formula  system  method  remark  result
low-density amorphous InGaZnO₄ (5.24 g/cm³)  Zn atom (bonded to 4 O; 3.61 Å from the defect) at interstitial H (charge -1; as a hydroxyl; nearest metals Zn at 2.6 Å, In at 2.7 Å, In at 2.7 Å, Ga at 3.0 Å and Ga at 3.3 Å)  LAK on r²SCAN geometries  such values missed their lab check; a learned potential made the glass; metals trap two of the electrons, and in HSE06 such forms are almost never as stable as charge +1; includes a lasting rearrangement of the glass  zinc-67 quadrupolar coupling C_Q 18.2 MHz
amorphous In-Ga-Zn oxide (In:Ga:Zn = 1:3:6)  Zn atom (bonded to 4 O; 3.99 Å from the defect) at interstitial H (charge -1; as a hydroxyl; nearest metals Zn at 2.5 Å, Ga at 2.5 Å, In at 2.6 Å, Zn at 2.6 Å and Zn at 2.9 Å)  r2SCAN  such values missed their lab check; a learned potential made the glass; metals trap two of the electrons, and in HSE06 such forms are almost never as stable as charge +1; includes a lasting rearrangement of the glass  zinc-67 quadrupolar coupling C_Q -11.0 MHz; quadrupole asymmetry parameter η 0.84
amorphous indium gallium zinc oxide with an atomic ratio of In:Ga:Zn = 5:1:3  Zn atom (bonded to 5 O at 1.98 to 2.30 Å), pristine, quenched model 2  HSE06 on r²SCAN geometries  such values missed their lab check; a learned potential made the glass  zinc-67 quadrupolar coupling C_Q 8.2 MHz
amorphous In-Ga-Zn oxide (In:Ga:Zn = 5:1:6)  Zn atom (neighbours O at 1.89, 1.95 and 2.05 Å; H at 1.67 Å; nearest metal In at 2.91 Å; 1.67 Å from the defect) at interstitial H (charge -1; as H on metal; nearest metals Zn at 1.7 Å, Zn at 1.8 Å, In at 2.6 Å, In at 2.9 Å and Ga at 3.0 Å)  r2SCAN  such values missed their lab check; a learned potential made the glass; usually not the lowest form at this charge; the sign means little, as η is near 1  zinc-67 quadrupolar coupling C_Q 19.2 MHz; quadrupole asymmetry parameter η 0.99
amorphous In-Ga-Zn oxide (In:Ga:Zn = 1:1:2)  Zn atom (bonded to 5 O; to 4 O without the defect; 2.60 Å from the defect) at interstitial H (charge +1; as a hydroxyl; nearest metals Zn at 2.5 Å, Zn at 2.6 Å, In at 2.8 Å, Zn at 2.8 Å and Zn at 2.9 Å)  r2SCAN  such values missed their lab check; a learned potential made the glass  zinc-67 quadrupolar coupling C_Q 15.1 MHz; quadrupole asymmetry parameter η 0.35
non-crystalline In-Zn oxide of metal composition In:Zn = 1:2  Zn atom (bonded to 4 O; 3.52 Å from the defect) at an O vacancy holding one H (charge +1; as H on metal; the missing O was bonded to 2 In and 2 Zn; nearest metals Zn at 2.0 Å, Zn at 2.1 Å, In at 2.1 Å, In at 2.4 Å and Zn at 3.4 Å)  HSE06 on r²SCAN geometries  such values missed their lab check; a learned potential made the glass  zinc-67 quadrupolar coupling C_Q -17.2 MHz
amorphous indium gallium zinc oxide with an atomic ratio of In:Ga:Zn = 3:1:1  Zn atom (bonded to 3 O; to 4 O without the defect; 1.99 Å from the defect) at an O vacancy holding one H (charge -1; as H on metal; the missing O was bonded to 2 In and 1 Zn; nearest metals Ga at 1.1 Å, Zn at 1.8 Å, Zn at 2.0 Å, In at 3.3 Å and Zn at 3.4 Å)  LAK on r²SCAN geometries  such values missed their lab check; a learned potential made the glass; it may ionize in a larger cell; metals trap two of the electrons, and in HSE06 such forms are almost never as stable as charge +1  zinc-67 quadrupolar coupling C_Q 36.7 MHz
non-crystalline Ga-Zn oxide of metal composition Ga:Zn = 1:2  Zn atom (bonded to 4 O at 1.93 to 2.04 Å), pristine, quenched model 2  HSE06 on r²SCAN geometries  such values missed their lab check; a learned potential made the glass  zinc-67 quadrupolar coupling C_Q -11.1 MHz
amorphous In-Ga-Zn oxide (In:Ga:Zn = 4:2:3)  Zn atom (bonded to 3 O at 1.89 to 1.98 Å), defect-free, quenched sample 3  r2SCAN  such values missed their lab check; a learned potential made the glass  zinc-67 quadrupolar coupling C_Q 48.0 MHz; quadrupole asymmetry parameter η 0.35
non-crystalline Ga-Zn oxide of metal composition Ga:Zn = 1:5  Zn atom (bonded to 4 O; 3.64 Å from the defect) at interstitial H (charge -1; as H on metal; nearest metals Zn at 1.6 Å, Zn at 1.7 Å, Zn at 3.2 Å, Zn at 3.2 Å and Zn at 3.2 Å)  HSE06 on r²SCAN geometries  such values missed their lab check; a learned potential made the glass; usually not the lowest form at this charge  zinc-67 quadrupolar coupling C_Q -21.0 MHz
amorphous In-Ga-Zn oxide (In:Ga:Zn = 2:3:1)  Zn atom (bonded to 4 O at 1.98 to 1.99 Å), defect-free, quenched sample 2  LAK on r²SCAN geometries  such values missed their lab check; a learned potential made the glass  zinc-67 quadrupolar coupling C_Q 3.2 MHz
amorphous indium gallium zinc oxide with an atomic ratio of In:Ga:Zn = 2:1:3  Zn atom (neighbours O at 1.91, 1.95 and 2.09 Å; H at 1.67 Å; nearest metal Zn at 2.91 Å; 1.67 Å from the defect) at interstitial H (charge -1; as H on metal; nearest metals Zn at 1.7 Å, In at 2.0 Å, Zn at 3.0 Å, In at 3.0 Å and Zn at 3.5 Å)  HSE06 on r²SCAN geometries  such values missed their lab check; a learned potential made the glass; usually not the lowest form at this charge  zinc-67 quadrupolar coupling C_Q -20.4 MHz; quadrupole asymmetry parameter η 0.44
non-crystalline Ga-Zn oxide of metal composition Ga:Zn = 1:1  Zn atom (bonded to 4 O; 3.70 Å from the defect) at an O vacancy holding one H (charge +1; as H on metal; the missing O was bonded to 2 Ga and 1 Zn; nearest metals Zn at 1.9 Å, Ga at 2.1 Å, Ga at 2.2 Å, Ga at 3.2 Å and Zn at 3.2 Å)  r2SCAN  such values missed their lab check; a learned potential made the glass  zinc-67 quadrupolar coupling C_Q 22.9 MHz; quadrupole asymmetry parameter η 0.76
amorphous indium gallium zinc oxide with an atomic ratio of In:Ga:Zn = 1:3:2  Zn atom (neighbours O at 1.93, 2.04 and 2.08 Å; H at 1.58 Å; nearest metal Ga at 2.92 Å; 1.58 Å from the defect) at an O vacancy holding one H (charge -1; as H on metal; the missing O was bonded to 2 Ga and 1 Zn; nearest metals Zn at 1.9 Å, Ga at 2.0 Å, Ga at 2.7 Å, Ga at 3.2 Å and In at 3.4 Å)  r2SCAN  such values missed their lab check; a learned potential made the glass; metals trap two of the electrons, and in HSE06 such forms are almost never as stable as charge +1  zinc-67 quadrupolar coupling C_Q 26.7 MHz; quadrupole asymmetry parameter η 0.75
amorphous indium gallium zinc oxide with an atomic ratio of In:Ga:Zn = 3:1:2  Zn atom (bonded to 5 O; 3.74 Å from the defect) at an O vacancy holding one H (charge +1; as H on metal; the missing O was bonded to 2 In, 1 Ga and 1 Zn; nearest metals In at 2.0 Å, In at 2.2 Å, Ga at 2.3 Å, Zn at 2.9 Å and Ga at 3.3 Å)  HSE06 on r²SCAN geometries  such values missed their lab check; a learned potential made the glass  zinc-67 quadrupolar coupling C_Q 14.0 MHz
non-crystalline In-Zn oxide of metal composition In:Zn = 1:5  Zn atom (bonded to 4 O; 2.51 Å from the defect) at interstitial H (charge -1; as a hydroxyl; nearest metals Zn at 2.4 Å, Zn at 2.5 Å, Zn at 2.5 Å, Zn at 2.5 Å and Zn at 2.6 Å)  HSE06 on r²SCAN geometries  such values missed their lab check; a learned potential made the glass; it may ionize in a larger cell; metals trap two of the electrons, and in HSE06 such forms are almost never as stable as charge +1  zinc-67 quadrupolar coupling C_Q -23.5 MHz